Task: estimate the r2SCAN meta-GGA result for trigonal BaCa9Ir20 (space group P-3m1).
Answer: E_surf for the lowest-energy termination of the most easily formed face 0.30 J/m^2 and Φ (lowest-energy face, lowest-energy termination) 1.50 eV

Q: What does r2SCAN meta-GGA give for the (113) surface of Ta8CuAu3 (space group Pmmm)?
A: The WF is 4.63 eV.